compound	system	theory	remark	s-orbital spin population in the atom's PAW sphere [electrons]	p-electron spin moment of the atom within its PAW sphere [electrons]
amorphous In-Ga-Zn-O (In:Ga:Zn = 1:4:1)	O atom (neighbours Ga at 1.91 Å (which has 5 O), Ga at 1.98 Å (4 O), Ga at 1.99 Å (6 O), Zn at 2.31 Å (5 O); 2.92 Å from the defect) at an O vacancy holding one H (charge 0; as H on metal; the missing O was bonded to 2 Ga; nearest metals Ga at 1.7 Å, Ga at 2.1 Å, Ga at 2.7 Å, Zn at 2.8 Å and Zn at 3.1 Å)	HSE06 on r2SCAN geometries	a learned potential made the glass; it may ionize in a larger cell; this form is never the stable one in HSE06	0.006	0.050